rev-vdW-DF2 run on RuF2 adsorbed on Ru(0001) finished: shortest bond from adsorbate Ru to surface Ru = 2.33 Å, minimum bond length from adsorbed-species fluorine to surface ruthenium = 2.15 Å, d_max(Ru-F) within the adsorbate = 2.05 Å
r2SCAN+rVV10 run on InMe3 adsorbed on fluorinated monoclinic ZrO2(-111), with 18.0 F per nm², coverage 0.75 per nm², intact (remark: partly dissociated, with a bond stretched by over 18%; the surface is metastable, as it has a lower form; at best metastable, as a reacted form is lower in r2SCAN+rVV10; a bond of the surface opens) finished: min. d(C–Zr), adsorbate C to surface Zr = 2.33 Å, min. d(In–F), adsorbate In to surface F = 2.28 Å, largest adsorption-induced change in In-C bond length = 0.545 Å, largest adsorption-induced change in C-H bond length = 0.012 Å
LAK on r2SCAN geometries run on amorphous In-Ga oxide (In:Ga = 1:1), O atom (bonded to 1 In and 2 Ga; 2.86 Å from the defect) at an O vacancy (charge 0; the missing O was bonded to 1 In and 3 Ga; nearest metals In at 1.5 Å, Ga at 1.6 Å, Ga at 2.7 Å, Ga at 2.7 Å and Ga at 3.1 Å) (remark: such values missed their lab check; a learned potential made the glass; includes a lasting rearrangement of the glass; the sign means little, as η is near 1) finished: oxygen-17 quadrupolar coupling C_Q = 4.78 MHz
transition-state theory on optB88-vdW//r2SCAN+rVV10 run on non-crystalline HfO2 with 6.7 surface OH groups per square nanometer, (cyclopentadienyl)tris(dimethylamido)hafnium adsorbed on a full inhibitor layer of bis(dimethylamino)dimethylsilane (bound by SiMe2(NMe2)2 + H* → SiC4H12N* + C2H7N; 1.7 per nm²), 1.19 nm² cell, gas at 10 Pa (remark: not checked against measurements; one patch of a glass that a learned potential made; with estimated vibrations) finished: log10 θ_mol,eq (fractional, non-reactive) at 250 °C = -6.4
RPBE on rescaled r2SCAN geometries run on RhAl (Pm-3m), Cl trapped at a vacancy of Al, Cl next to 8 Rh and 6 Al, including the vacancy's formation, Cl taken from Cl2 gas, removed Al referred to the pure element (remark: not checked against measurements) finished: solution energy without ZPE correction = 4.57 eV, E_sol incl. r2SCAN ZPE = 4.59 eV
r²SCAN run on amorphous In-Ga-Zn oxide (In:Ga:Zn = 3:1:2), In atom (bonded to 5 O; 2.69 Å from the defect) at interstitial H (charge +1; as a hydroxyl; nearest metals In at 2.6 Å, In at 2.7 Å, In at 2.7 Å, Zn at 2.9 Å and Ga at 3.0 Å) (remark: not checked against measurements; a learned potential made the glass; the structure isn't a minimum in HSE06; without the cell's charged background, about 0.2 eV higher per unit of positive charge; with the core hole its sign may differ) finished: In 1s binding energy shift in the initial-state approximation, relative to the In mean in the pristine film = 0.03 eV, initial-state chemical shift of the In 1s XPS binding energy from the same atom's defect-free value = -0.12 eV
LAK on r2SCAN geometries run on melt-quenched amorphous InGaZnO4 (quench rate 3 K/ps), O atom (bonded to 2 Ga and 1 Zn; 2.48 Å from the defect) at an O vacancy (charge 0; the missing O was bonded to 1 In, 1 Ga and 2 Zn; nearest metals In at 1.5 Å, Ga at 1.8 Å, Zn at 2.2 Å, Zn at 2.7 Å and Ga at 3.5 Å) (remark: such values missed their lab check; a learned potential made the glass; includes a lasting rearrangement of the glass) finished: oxygen-17 quadrupolar coupling C_Q = -3.69 MHz
r2SCAN+rVV10 run on NH-terminated TiN(111) (a full NH monolayer on the sites of the next N layer), RuO4 adsorbed, 0.93 nm² cell (remark: a structure isn't fully relaxed; includes a rearrangement of the surface) finished: adsorption-induced change in cell dipole moment, positive with the positive end outward = -1.26 e Å, work function change ΔΦ on adsorption = 2.45 eV, ZPE correction to E_ads = 0.02 eV, ΔS_ads (harmonic, 250 °C, 1 bar) = -161 J/(mol K)
r2SCAN with HSE06 band edges run on zinc blende boron phosphide, N_P defect, with the pure elements as reservoirs (remark: not checked against measurements) finished: formation energy (E_F = E_g/2) = 1.42 eV, thermodynamically stable charge state at E_F = E_VBM + E_g/2 = 0.00 e
ωB97X-D3(BJ) run on gaseous SiMeI⁻, doublet, anion of: iodo(methyl)silicon finished: zero-point vibrational energy (ZPVE) = 0.992 eV, smallest harmonic wavenumber = 164 cm^-1, maximum harmonic wavenumber ν̃_max = 3093 cm^-1
HSE06 (partly with r2SCAN force constants) + T-matrix and Boltzmann transport run on wurtzite gallium(III) nitride (P63mc), Mg_i defect, charge +2, no free-carrier scattering, 1e20 defects/cm³, 300 K, relaxation-time approximation (remark: the same calculation in r2SCAN missed its lab check on dopants that give free carriers; the defect's scattering is probably a little low) finished: cut-off frequency below which phonon modes account for 50% of the lattice heat conduction = 2.0 THz, phonon mean free path at 50% cumulative thermal conductivity = 1300 nm
r²SCAN run on polar orthorhombic (Pca21) ZrO2 with Nd on 6.25% of the cation sites and compensating vacancies on 1.56% of the O sites, (111) film at 0% biaxial strain, one quasi-random Zr30Nd2O63 cell (remark: not checked against measurements) finished: lattice constant a = 5.306 Å, b = 5.098 Å, c lattice parameter = 5.142 Å
HSE06 on r2SCAN geometries run on amorphous In-Ga-Zn oxide (In:Ga:Zn = 4:2:3), O atom (bonded to 2 In and 1 Ga; to 1 In and 1 Ga without the defect; 3.77 Å from the defect) at an O vacancy holding two H (charge +2; as one H on metal and a hydroxyl; the missing O was bonded to 3 In and 1 Zn; nearest metals In at 2.0 Å, Zn at 2.1 Å, In at 2.3 Å, In at 2.7 Å and Ga at 3.1 Å) (remark: such values missed their lab check; a learned potential made the glass) finished: oxygen-17 quadrupolar coupling C_Q = 6.14 MHz
HSE06 on r2SCAN geometries run on amorphous multicomponent oxide with In, Ga and Zn cations in a mole ratio of 1:3:6, In atom (neighbours O at 2.09, 2.19, 2.21, 2.26, 2.32 and 2.34 Å; nearest metal Zn at 3.00 Å; 5.55 Å from the defect) at an O vacancy (charge +1; the missing O was bonded to 1 In, 1 Ga and 1 Zn; nearest metals In at 2.1 Å, Ga at 2.2 Å, Zn at 2.4 Å, Zn at 3.2 Å and Ga at 3.2 Å) (remark: not checked against measurements; a learned potential made the glass; it may ionize in a larger cell; this method's Ga and In couplings were 30 to 70% too small in two measured radicals; the isotropic part lacks core polarization; this form is never the stable one in HSE06) finished: isotropic hyperfine constant A_iso of ¹¹⁵In = 201 MHz, weakest principal hyperfine coupling to the indium-115 nucleus = 197 MHz, intermediate-magnitude principal value of the ¹¹⁵In hyperfine tensor = 197 MHz, strongest principal hyperfine coupling to the indium-115 nucleus = 210 MHz
r2SCAN+rVV10//rev-vdW-DF2 run on Ni(acac)2 adsorbed on Al/Ni-terminated NiAl(110) precovered with 1.2 acac per nm², 1.64 nm² cell, acac: acetylacetonate (remark: the same calculation in rev-vdW-DF2 missed its lab check on clean surfaces) finished: adsorbate binding energy (negative = attractive) = -2.33 eV, change in adsorption energy relative to the clean surface (positive = weaker binding) = 0.02 eV
transition-state theory on optB88-vdW//r2SCAN+rVV10 (no better than guessing on published processes) run on bare Ru(0001) versus methylated amorphous SiO2 (a model of SiOCH), with 2.8 Si-CH3 and 1.4 OH per nm², initial uptake of (2,4-dimethylpentadienyl)(ethylcyclopentadienyl)ruthenium after the inhibitor aniline (100 Pa; a full layer wherever it stays), precursor at 10 Pa (remark: r2SCAN+rVV10 missed its lab check on sticking probabilities; first steps on ideal surfaces, not a film's selectivity; one patch of a glass that a learned potential made; the slab may have a lower form; this approach missed its lab check on selectivity; uptake on Ru(0001) may be too high; uptake on SiOCH is rough) finished: log10 of the uptake rate ratio of Ru(0001) to SiOCH at 250 °C = 7.7, log10 of the uptake rate ratio of Ru(0001) to SiOCH at 350 °C = 6.6
transition-state theory on rev-vdW-DF2//r2SCAN+rVV10 run on H/Ge(110) at a coverage of one H on every top-layer Ge atom, etch step (*Ge)(*GeH)GeF2 + HF(g) + H2O(g) → (*Ge)GeF3 + *GeH2 + H2O(g) (HF breaking the Ge-Ge chain bond, with H2O as the proton's relay; once the site has reacted with 1 HF), 1.36 nm² cell (remark: r2SCAN+rVV10 missed its lab check on barriers) finished: log10(k/s⁻¹) for barrier crossing from the adsorbed state at 25 °C = -12.1, log10(k/s⁻¹) for barrier crossing from the adsorbed state at 250 °C = -2.1, log10(k/s⁻¹) for barrier crossing from the adsorbed state at 600 °C = 3.2
ωB97M-V/SMD//B3LYP-D4 with no outer waters and a literature proton hydration energy run on aqueous half-reaction [Cu(C4H4NO2)(H2O)4]⁺ + e⁻ ⇌ [Cu(C4H4NO2)(H2O)] + 3 H2O, ligand, in any protonation state: succinimidate (remark: this method missed its lab check; the method's mean absolute error on like measurements is 0.49 V) finished: standard electrode potential relative to the standard hydrogen electrode (SHE) = 0.66 V
ωB97M-V//ωB97X-D3(BJ) run on gas-phase dissociation HfF4(py)⁺ (in loosely held pieces) → HfF3(py)⁺ + F, py: pyridine (remark: not checked against measurements) finished: ΔE_diss(0 K) = 2.18 eV
ωB97M-V//ωB97X-D3(BJ) run on F⁻ production by DEA to gas-phase SFCl with SCl as the neutral fragment (remark: not checked against measurements) finished: thermochemical threshold E_th(0 K) = 0.25 eV
HSE06 on r2SCAN geometries run on amorphous multicomponent oxide with In, Ga and Zn cations in a mole ratio of 2:1:2, O atom (bonded to 1 In, 1 Ga and 2 Zn; 3.92 Å from the defect) at interstitial H (charge -1; as a hydroxyl; nearest metals Ga at 2.4 Å, Zn at 2.4 Å, Zn at 2.6 Å, Zn at 2.7 Å and Zn at 2.9 Å) (remark: such values missed their lab check; a learned potential made the glass; metals trap two of the electrons, and in HSE06 such forms are almost never as stable as charge +1; includes a lasting rearrangement of the glass) finished: oxygen-17 quadrupolar coupling C_Q = 2.14 MHz
GGA-PBEsol run on Ru monomer on Mo(110) with a quarter of the first-layer atoms replaced by Ga (remark: not checked against measurements; the added element's arrangement is assumed) finished: adatom migration barrier for hopping in the most favorable direction = 1.017 eV, exchange diffusion barrier with a surface atom = 0.816 eV
RPBE + dilute-defect thermodynamics with r2SCAN vibrations run on Mo3Si (Pm-3n), Mo vacancy (remark: the same calculation in r2SCAN missed its lab check on diffusion in compounds) finished: log₁₀ of the thermal-equilibrium defect concentration per lattice site at 400 °C at exact stoichiometry = -13.0, lg c_d at thermal equilibrium, 400 °C, +0.2 at.% Mo off stoichiometry, c_d per lattice site = -15.1, lg c_d at thermal equilibrium, 400 °C, +0.2 at.% Si off stoichiometry, c_d per lattice site = -10.9
LAK ΔSCF on r2SCAN geometries run on Ga2O3 in the amorphous phase, Ga atom (with a share of the trapped electrons; neighbours O at 1.93, 1.96 and 2.09 Å; nearest metal Ga at 2.57 Å; 3.83 Å from the defect) at an O vacancy holding one H (charge -1; as H on metal; the missing O was bonded to 3 Ga; nearest metals Ga at 1.8 Å, Ga at 1.9 Å, Ga at 2.4 Å, Ga at 3.3 Å and Ga at 3.6 Å) (remark: not checked against measurements; a learned potential made the glass; metals trap two of the electrons, and in HSE06 such forms are almost never as stable as charge +1; without the cell's charged background, about 0.2 eV higher per unit of positive charge) finished: gallium 2p core-level binding energy minus its mean value in the film without defects = -1.35 eV